First-principles data

DFT (r2SCAN) run on carbon-doped c-BN (F-43m) (C on 1.56% of N sites, 1.3×10²¹ C atoms per cm³), ordered doping, neutral 3m-symmetry centers, lattice parameters constrained to undoped r2SCAN values, excluding spin-orbit coupling (remark: not checked against measurements; another form is close in energy, and other methods may prefer it) finished: shift on doping of the lowest level into which the valence band edge splits (minority spin) = -0.631 eV, spectral weight of the lowest level into which the valence band edge splits (minority spin) = 7 %, shift on doping of the second-lowest level into which the valence band edge splits (minority spin) = -0.252 eV, spectral weight of the second-lowest level into which the valence band edge splits (minority spin) = 21 %, shift on doping of the third-lowest level into which the valence band edge splits (minority spin) = 0.144 eV, spectral weight of the third-lowest level into which the valence band edge splits (minority spin) = 59 %
DFT (r2SCAN) run on S-doped InGaZnO4 (R3m, 2.78% of O sites substituted, 1.4×10²¹ cm⁻³), layered crystal, Ga and Zn never sharing a layer, neutral dopant supercell, m site bonded to 1 Ga and 3 Zn, cell not relaxed after doping (undoped r2SCAN lattice), no spin-orbit (remark: not checked against measurements; another form is close in energy, and other methods may prefer it) finished: shift on doping of the lowest level into which the valence band edge splits = -0.289 eV, spectral weight of the lowest level into which the valence band edge splits = 32 %, shift on doping of the second-lowest level into which the valence band edge splits = 0.265 eV, spectral weight of the second-lowest level into which the valence band edge splits = 56 %
LAK on r2SCAN geometries run on 4H-SiC (space group P6₃mc) in which Mg replaces 2.78% of the Si atoms (1.3×10²¹ cm⁻³), ordered neutral k-site dopants, 4 C neighbors, undoped-host lattice (r2SCAN), site sym. 3m, w/o SOC (remark: not checked against measurements; another form is close in energy, and other methods may prefer it; the valence band edge is ill-defined) finished: shift on doping of the lowest level into which the valence band edge splits (minority spin) = -0.120 eV, spectral weight of the lowest level into which the valence band edge splits (minority spin) = 74 %, shift on doping of the second-lowest level into which the valence band edge splits (minority spin) = 0.768 eV, spectral weight of the second-lowest level into which the valence band edge splits (minority spin) = 24 %
HSE06 on r2SCAN geometries run on Ta_Sn-doped Zn2SnO4 (P4122) at 12.5% site fraction, 1.5×10²¹ Ta/cm³, neutral dopants on a regular lattice, r2SCAN cell of the dopant-free crystal, SOC off (remark: not checked against measurements) finished: shift on doping of the lowest level into which the valence band edge splits = -0.187 eV, spectral weight of the lowest level into which the valence band edge splits = 11 %, shift on doping of the second-lowest level into which the valence band edge splits = -0.065 eV, spectral weight of the second-lowest level into which the valence band edge splits = 58 %, shift on doping of the third-lowest level into which the valence band edge splits = 0.027 eV, spectral weight of the third-lowest level into which the valence band edge splits = 21 %
TASK on r2SCAN geometries run on Zn-substituted 4H-SiC (P63mc, dopant concentration 7.6×10²⁰ cm⁻³, 1.56% of Si positions), neutral dopants periodically arranged on hexagonal sites (4 C neighbors, symmetry 3m), undoped lattice constants from r2SCAN, SOC omitted (remark: not checked against measurements; another form is close in energy, and other methods may prefer it; the valence band edge is ill-defined) finished: shift on doping of the lowest level into which the valence band edge splits (majority spin) = -0.252 eV, spectral weight of the lowest level into which the valence band edge splits (majority spin) = 27 %, shift on doping of the second-lowest level into which the valence band edge splits (majority spin) = 0.114 eV, spectral weight of the second-lowest level into which the valence band edge splits (majority spin) = 70 %
TASK on r2SCAN+rVV10 geometries run on 2H-MoTe2 (P63/mmc) substitutionally doped with carbon to 5.4×10²⁰ cm⁻³ (2.08% of the tellurium sites), bulk layered host at its undoped r2SCAN+rVV10 lattice constants, regularly spaced neutral dopants, without spin-orbit effects (remark: not checked against measurements) finished: shift on doping of the lowest level into which the valence band edge splits = -0.093 eV, spectral weight of the lowest level into which the valence band edge splits = 85 %, shift on doping of the second-lowest level into which the valence band edge splits = 0.771 eV, spectral weight of the second-lowest level into which the valence band edge splits = 9 %